Computed values

Task: estimate the HSE06 result for an interstitial H atom in ZnInGaO$_{4}$ (R3m) (ordered model, charge +1) (remark: its small supercell probably lowers the symmetry; rough, as an atom is too loosely held to be harmonic).
Answer: bond-stretching force constant k between H and its nearest O neighbor 47.5 eV/Å², radial force constant k$_{r}$ between H and each of the 2nd to 3rd closest neighbouring O atoms -0.6 eV/Å², H–Zn bond-stretching stiffness for each of the 2 Zn atoms closest to H 2.3 eV/Å², H–Zn bond-stretching force constant k (3rd closest Zn atom) 2.1 eV/Å², spring constant along the line from hydrogen to the 4th closest oxygen atom -0.6 eV/Å² and bond-stretching force constant k between H and its nearest In neighbor 1.8 eV/Å²

Q: What does HSE06-D3(BJ)//r2SCAN+rVV10 give for dimethylbis(methylcyclopentadienyl)hafnium adsorbed on a full inhibitor layer of acetic acid (bound by AcOH + OH* → C2H3O2* + H2O; 3.4 per nm²), less one molecule per cell, on amorphous SiO$_{2}$ film surface with an areal OH density of 4.1/nm² (1.45 nm² cell) (remark: not checked against measurements; one patch of a glass that a learned potential made; the slab has a lower form)?
A: The adsorption energy of the intact molecule, negative when bound is -0.85 eV.